| Compound | Case | Functional | Remark | Result |
|---|---|---|---|---|
| gas-phase reaction TiCl₄ + N₂H₄ → Ti(NH₂NH)Cl₃ + HCl | - | r2SCAN-D4//ωB97X-D3(BJ) | the same calculation in ωB97M-V missed its lab check on activation energies; the saddle lies below the separated products | activation enthalpy at 298 K relative to the separated reactants on the singlet surface -3.0 kJ/mol |
| dissociative attachment process e + MoCl₄I → I + MoCl₄⁻ in the gas phase | - | PBE0-D3(BJ)//ωB97X-D3(BJ) | not checked against measurements | thermochemical onset at 0 K -2.00 eV |
| the gas-phase reaction Ru(C2H5)Cp(CO) + B(OH)(OSiH3)2 → RuH(OB(OSiH3)2)(C2H5)Cp(CO) | second reactant: a molecular model of boron's hydroxyl; surface modeled: silica | r2SCAN-D4//ωB97X-D3(BJ) | not checked against measurements; a species has a lower, rearranged form | Δ_rH(298 K) 11.5 kJ/mol |
| gas-phase reaction ZnH(SMe) → ZnH + SMe | - | a collision-limit estimate on PBE0-D3(BJ) | not checked against measurements | log10 of an upper bound on the high-pressure rate constant in s⁻¹ at 200 °C -18.1; log10 of an upper bound on the high-pressure rate constant in s⁻¹ at 300 °C -12.0; log10 of an upper bound on the high-pressure rate constant in s⁻¹ at 400 °C -7.7 |
| amorphous In-Ga-Zn oxide (In:Ga:Zn = 3:1:2) | O atom (bonded to 3 In and 1 Zn; 2.88 Å from the defect) at an O vacancy holding two H (charge 0; as two H on metals; the missing O was bonded to 4 In; nearest metals In at 1.9 Å, In at 2.2 Å, In at 2.4 Å, In at 2.4 Å and Ga at 3.4 Å) | DFT-r2SCAN | not checked against measurements; a learned potential made the glass; with the core hole its sign may differ | O 1s XPS binding energy shift (initial-state approximation) referenced to the mean of all O sites in the defect-free film -0.11 eV; initial-state O 1s core-level binding energy shift relative to the same atom in the defect-free structure -0.13 eV |
| free pair of neutral helium and aluminum atoms | lowest electronic state found, the interaction energy over the bare nuclei's repulsion | scalar-relativistic r2SCAN | not checked against measurements | V(r)/[Z₁Z₂e²/(4πε₀r)] at a separation of 0.05 Å 0.727; V(r)/[Z₁Z₂e²/(4πε₀r)] at a separation of 0.07 Å 0.655; V(r)/[Z₁Z₂e²/(4πε₀r)] at a separation of 0.1 Å 0.565; V(r)/[Z₁Z₂e²/(4πε₀r)] at a separation of 0.125 Å 0.500; V(r)/[Z₁Z₂e²/(4πε₀r)] at a separation of 0.15 Å 0.443; V(r)/[Z₁Z₂e²/(4πε₀r)] at a separation of 0.2 Å 0.352 |
| second transition state in the aqueous cleavage of the Si-O bond of Si(OH)2F-OSiH3 (a cluster model of SiO2) by water (helped by acetic acid) | 3 further explicit waters, etchant at 1 mol/L, associative path; at this point: 2 H transfers | ωB97M-V/SMD//B3LYP-D4 | - | Si-O Wiberg bond order (bond to the leaving group) 0.68; IAO partial charge of the central Si 1.92 e; IAO charge on the leaving O -1.02 e |
| Si(100)-(2×1) surface with every surface dimer terminated by one H per atom | etch step (*Si)2(*SiH)SiH + HBr(g) → (*Si)2(*SiH)SiBr + H2(g) (HBr replacing H), 1.18 nm² cell | r2SCAN+rVV10 | - | Si-Br distance of the newly formed bond in the product 2.25 angstrom |